DFT results

Q: What does r2SCAN give for Sr2Ir3InGa4 (P-4m2, no. 115)?
A: The states at the Fermi level is 0.46 per eV per atom.

Q: What does r2SCAN give for Mg14NbGa (Amm2, no. 38)?
A: The volume is 21 Å³/atom.

Q: What does r2SCAN give for Pt2Si3 (Pnma, no. 62)?
A: The elastic constant (C44) is 66.5 GPa, the elastic constant (C55) is 112 GPa and the elastic constant (C66) is 112 GPa.

Task: estimate the r2SCAN+SOC result for SrTeO4 (P2/c, no. 13).
Answer: valence spin splitting 0.00 meV, valence spin splitting coefficient α 0.00 eV Å, conduction spin splitting 0.00 meV and conduction spin splitting coefficient α 0.00 eV Å

Task: estimate the r2SCAN+U result for InAlCrF6 (C2, no. 5).
Answer: elastic constant (C44) 11.0 GPa, elastic constant (C55) 9.7 GPa, elastic constant (C66) 13.8 GPa, elastic constant (C15) 2.6 GPa, elastic constant (C25) -4.4 GPa and elastic constant (C35) -1.7 GPa

Task: estimate the r2SCAN+rVV10 result for Y3Se (P-6m2, no. 187).
Answer: electrons per atom (filled shells, Y 4d) 2.0, band centre from the Fermi level (filled shells, Y 4d) -1.42 eV, electrons per atom (filled shells, Se 4p) 4.6 and band centre from the Fermi level (filled shells, Se 4p) -4.26 eV

Task: estimate the r2SCAN result for Sm2Cu2In (P4/mbm).
Answer: bulk modulus 73 GPa

Q: What does r2SCAN+rVV10 give for NiBi2 (Pnma, no. 62)?
A: The states at the Fermi level per eV per atom of its element (Ni 3d) is 0.44, the states at the Fermi level per eV per atom of its element (Bi 6s) is 0.033 and the states at the Fermi level per eV per atom of its element (Bi 6p) is 0.37.